Task: estimate the HISS result for tetragonal In2CuGa (P4/mmm).
Answer: DOS within ~0.4 eV of EF 0.355 states/eV per atom